Computed values

[DFT-HSE06] Sc3Hf2TaIr6 (Cmmm): E_form = -1.04 eV per atom
[DFT-r2SCAN] Mn2IrCo2CuAl2 (Fmm2) (remark: doubtful: it includes the strain energy of another functional's geometry): E_form = -0.47 eV per atom
[MACE-MPA-0 (machine-learned potential)] Zr3N (P6322): E_form = -0.94 eV per atom
[BEEF-vdW] Rb2GeCl4 (C2/m): E_form = -1.62 eV per atom
[r2SCAN+D3(BJ)] Cs2SiH6 (Fm-3m): E_form = -0.31 eV per atom
[r2SCAN-L] La2CoIr3B4C2 (C222) (remark: doubtful: it includes the strain energy of another functional's geometry): E_form = -0.57 eV per atom
[DFT-PBEsol] Mg4Ir3RhPt4Zn4 (P-43m): E_form = -0.47 eV per atom
[DFT-HSE06] ordered Mg0.25Zn0.75Po (P-43m): E_form = -0.48 eV per atom
[DFT-HSE06] Sc2FeZn4Ge2 (I4/mmm): E_form = -0.36 eV per atom
[DFT-PBEsol] BaZnO2 (P3121): E_form = -2.13 eV per atom
[AM05] Ca2AgAuAs2 (P-6m2) (remark: doubtful: it includes the strain energy of another functional's geometry): E_form = -0.80 eV per atom
[MACE-MPA-0 (machine-learned potential)] Co4Pt6Ni2CuAu3 (P1): E_form = 0.00 eV per atom
[DFT-r2SCAN] Ti2Fe2Rh2AlGa (P-4m2): E_form = -0.67 eV per atom
[DFT-HSE06] Rb2PbTe2 (Ibam): E_form = -0.85 eV per atom
[PET-OMat-S (machine-learned potential)] NbCo4Ru5 (P4/mmm): E_form = 0.17 eV per atom
[DFT-PBEsol] Y2Ni4In3 (P-3m1): E_form = -0.36 eV per atom